First-principles data

1. amorphous gallium-zinc oxide (2:1 Ga:Zn), Ga atom (neighbours O at 1.88, 1.91, 1.96, 2.01 and 2.04 Å; nearest metal Ga at 2.86 Å; 4.31 Å from the defect) at an O vacancy (charge +1; the missing O was bonded to 2 Ga and 1 Zn; nearest metals Ga at 1.8 Å, Zn at 1.9 Å, Ga at 2.2 Å, Ga at 2.7 Å and Zn at 3.3 Å): LAK on r2SCAN geometries (remark: not checked against measurements; a learned potential made the glass; the isotropic part lacks core polarization; this form is never the stable one in HSE06) isotropic ⁶⁹Ga hyperfine coupling 89.0 MHz, principal ⁶⁹Ga hyperfine value (smallest in size) 85.0 MHz, principal ⁶⁹Ga hyperfine value (middle in size) 86.0 MHz, principal ⁶⁹Ga hyperfine value (largest in size) 96.0 MHz
2. InGaZnO$_4$ in the amorphous state, Ga atom (neighbours O at 1.86, 1.90, 1.92, 1.97 and 2.19 Å; nearest metal Ga at 2.75 Å; 4.51 Å from the defect) at an O vacancy holding one H (charge 0; as H on metal; the missing O was bonded to 2 Ga and 1 Zn; nearest metals Ga at 1.7 Å, Ga at 1.8 Å, Zn at 2.0 Å, Zn at 3.8 Å and In at 3.8 Å): LAK on r2SCAN geometries (remark: not checked against measurements; a learned potential made the glass; it may ionize in a larger cell; the isotropic part lacks core polarization; this form is never the stable one in HSE06) isotropic ⁶⁹Ga hyperfine coupling 37.8 MHz, principal ⁶⁹Ga hyperfine value (smallest in size) 35.9 MHz, principal ⁶⁹Ga hyperfine value (middle in size) 36.2 MHz, principal ⁶⁹Ga hyperfine value (largest in size) 41.2 MHz
3. Ga$_2$O$_3$ in the amorphous state, Ga atom (neighbours O at 1.90, 2.01, 2.01, 2.05 and 2.18 Å; H at 1.73 Å; nearest metal Ga at 2.96 Å; 1.73 Å from the defect) at an O vacancy with one H 3.4 Å away (charge 0; as H on metal; the missing O was bonded to 3 Ga; the metals nearest to the vacant site are Ga at 2.2 Å, Ga at 2.4 Å, Ga at 2.6 Å, Ga at 3.1 Å and Ga at 3.3 Å): r²SCAN (remark: not checked against measurements; a learned potential made the glass; this method's Ga and In couplings were 30 to 70% too small in two measured radicals; the isotropic part lacks core polarization; this form is never the stable one in HSE06) isotropic ⁶⁹Ga hyperfine coupling 45.5 MHz, principal ⁶⁹Ga hyperfine value (smallest in size) 43.1 MHz, principal ⁶⁹Ga hyperfine value (middle in size) 43.4 MHz, principal ⁶⁹Ga hyperfine value (largest in size) 49.9 MHz
4. amorphous gallium-zinc oxide (5:1 Ga:Zn), Ga atom (neighbours O at 1.86, 1.92, 1.92, 2.04 and 2.13 Å; nearest metal Ga at 3.01 Å; 4.83 Å from the defect) at an O vacancy with two H 2.3 and 2.4 Å away (charge +1; as H2; the missing O was bonded to 3 Ga; the metals nearest to the vacant site are Ga at 1.7 Å, Ga at 2.6 Å, Ga at 2.8 Å, Ga at 2.9 Å and Ga at 3.4 Å): HSE06 on r2SCAN geometries (remark: not checked against measurements; a learned potential made the glass; this method's Ga and In couplings were 30 to 70% too small in two measured radicals; the isotropic part lacks core polarization; this form is never the stable one in HSE06) isotropic ⁶⁹Ga hyperfine coupling 60.2 MHz, principal ⁶⁹Ga hyperfine value (smallest in size) 58.2 MHz, principal ⁶⁹Ga hyperfine value (middle in size) 58.4 MHz, principal ⁶⁹Ga hyperfine value (largest in size) 64.1 MHz
5. amorphous gallium-zinc oxide (1:1 Ga:Zn), Ga atom (neighbours O at 1.81, 1.89 and 1.89 Å; H at 1.83 Å; nearest metal Ga at 2.54 Å; 1.55 Å from the defect) at an O vacancy holding one H (charge 0; as H on metal; the missing O was bonded to 3 Ga; nearest metals Ga at 1.6 Å, Ga at 2.0 Å, Ga at 2.1 Å, Zn at 3.2 Å and Zn at 3.3 Å): LAK on r2SCAN geometries (remark: not checked against measurements; a learned potential made the glass; it may ionize in a larger cell; the isotropic part lacks core polarization; this form is never the stable one in HSE06) isotropic ⁶⁹Ga hyperfine coupling 799 MHz, principal ⁶⁹Ga hyperfine value (smallest in size) 750 MHz, principal ⁶⁹Ga hyperfine value (middle in size) 758 MHz, principal ⁶⁹Ga hyperfine value (largest in size) 889 MHz